Computed values

otherwise H-covered Si(001)-2×1, band of the antisymmetric Ge-H stretch of GeH3 bonded to Si (mixed with the antisymmetric Ge-H stretch of GeH3 bonded to Ge; 2 modes per cell) at the reacting site after the step Ge2H6(g) → GeH3* + GeH3* (at neighbouring atoms of two dimers in one row (bare Si and bare Ge)), 2.4 nm² cell; DFT-PBEsol (remark: the product may have lower forms); harmonic vibrational frequency (intensity-weighted average) 2081 1/cm
α-cristobalite SiO2(101) with 4.9 single silanols per nm², band of the O-H stretch of hydrogen-bonded OH bonded to In and Si (one mode per cell) at the reacting site after the step O-H* + InMe3 → O-InMe2* + CH4, 1.6 nm² cell; DFT-PBEsol (remark: such values missed their lab check in r2SCAN+rVV10; the product may have lower forms); ν̃_harm 3361 1/cm